Calculated properties

binary-encounter-Bethe (BEB) theory on G0W0 levels//ωB97X-D3(BJ) predicts that gaseous AlBrI (name: bromoiodoaluminium) (remark: not checked against measurements) has a total electron-impact ionization cross section at 70 eV of 12.9 Å², a total electron-impact ionization cross section at 100 eV of 11.7 Å², a total electron-impact ionization cross section at 200 eV of 8.43 Å², a total electron-impact ionization cross section at 500 eV of 4.57 Å² and a total electron-impact ionization cross section at 1000 eV of 2.68 Å².

binary-encounter-Bethe (BEB) theory on G0W0 levels//ωB97X-D3(BJ) gives gaseous PHBr2 (name: dibromophosphine) (remark: not checked against measurements) a total electron-impact ionization cross section at 70 eV of 12.5 Å², a total electron-impact ionization cross section at 100 eV of 11.6 Å², a total electron-impact ionization cross section at 200 eV of 8.59 Å², a total electron-impact ionization cross section at 500 eV of 4.76 Å² and a total electron-impact ionization cross section at 1000 eV of 2.81 Å².

binary-encounter-Bethe (BEB) theory on G0W0 levels//ωB97X-D3(BJ) gives gaseous ZnEt(OMe) (name: ethyl(methoxo)zinc) (remark: not checked against measurements) a total electron-impact ionization cross section at 70 eV of 13.8 Å², a total electron-impact ionization cross section at 100 eV of 13.8 Å², a total electron-impact ionization cross section at 200 eV of 11.6 Å², a total electron-impact ionization cross section at 500 eV of 7.30 Å² and a total electron-impact ionization cross section at 1000 eV of 4.60 Å².

binary-encounter-Bethe (BEB) theory on G0W0 levels//ωB97X-D3(BJ) predicts that gaseous Ru(PF3)5 (name: pentakis(trifluorophosphine)ruthenium) (remark: not checked against measurements) has a total electron-impact ionization cross section at 70 eV of 32.3 Å², a total electron-impact ionization cross section at 100 eV of 34.2 Å², a total electron-impact ionization cross section at 200 eV of 30.8 Å², a total electron-impact ionization cross section at 500 eV of 20.1 Å² and a total electron-impact ionization cross section at 1000 eV of 12.7 Å².

binary-encounter-Bethe (BEB) theory on Hartree-Fock orbitals with an ωB97M-V threshold predicts that gaseous GaH2(hmds) (name: (bis(trimethylsilyl)amido)dihydridogallium) (remark: not checked against measurements) has a total electron-impact ionization cross section at 70 eV of 28.7 Å², a total electron-impact ionization cross section at 100 eV of 27.8 Å², a total electron-impact ionization cross section at 200 eV of 21.9 Å², a total electron-impact ionization cross section at 500 eV of 12.9 Å² and a total electron-impact ionization cross section at 1000 eV of 7.85 Å².

binary-encounter-Bethe (BEB) theory on G0W0 levels//ωB97X-D3(BJ) gives gaseous WCl4 (name: tungsten tetrachloride) (remark: not checked against measurements) a total electron-impact ionization cross section at 70 eV of 18.6 Å², a total electron-impact ionization cross section at 100 eV of 17.8 Å², a total electron-impact ionization cross section at 200 eV of 13.7 Å², a total electron-impact ionization cross section at 500 eV of 7.90 Å² and a total electron-impact ionization cross section at 1000 eV of 4.74 Å².

binary-encounter-Bethe (BEB) theory on G0W0 levels//ωB97X-D3(BJ) gives gaseous SiCl2(NMe2)2 (name: dichlorobis(dimethylamino)silane) (remark: not checked against measurements) a total electron-impact ionization cross section at 70 eV of 26.5 Å², a total electron-impact ionization cross section at 100 eV of 25.6 Å², a total electron-impact ionization cross section at 200 eV of 20.0 Å², a total electron-impact ionization cross section at 500 eV of 11.6 Å² and a total electron-impact ionization cross section at 1000 eV of 6.99 Å².

binary-encounter-Bethe (BEB) theory on G0W0 levels//ωB97X-D3(BJ) gives gaseous InCl2(NEt2) (name: dichloro(diethylamido)indium) (remark: not checked against measurements) a total electron-impact ionization cross section at 70 eV of 24.8 Å², a total electron-impact ionization cross section at 100 eV of 24.1 Å², a total electron-impact ionization cross section at 200 eV of 19.2 Å², a total electron-impact ionization cross section at 500 eV of 11.3 Å² and a total electron-impact ionization cross section at 1000 eV of 6.90 Å².